{"compound": "InN", "space_group": "P63mc", "system": "I1 stacking fault on (0001), with 10×10²⁰ free electrons per cm³", "method": "PBEsol on r²SCAN geometries", "remark": "not checked against measurements", "fault energy per unit area [mJ/m²]": 28.5}
{"compound": "W_In + H near the interface of amorphous Al2O3 on amorphous In3GaZn2O8", "system": "in the amorphous In3GaZn2O8, 2.5 Å away from interface 1", "method": "DFT (r2SCAN)", "remark": "one site in one model; a metastable level in HSE06; the glass itself may hold the carrier; includes a wider rearrangement of the stack; the same calculation in HSE06 missed its lab check", "thermodynamic transition level ε(+3/+2) relative to the valence band maximum of amorphous In3GaZn2O8 [eV]": 1.02}